Computed values

* tetragonal Sr2ScO3F (No. 129), (100) surface, 6.0 Å film: HSE EA 1.2 eV
* triclinic LuMoO4Cl (No. 2), (001) surface, 13.0 Å film: HSE EA 5.2 eV